Computed values

Ag1 Cu2 Zn1 [Pm, monoclinic] was studied in HSE06, where its ΔE_f equals -0.01 eV atom⁻¹.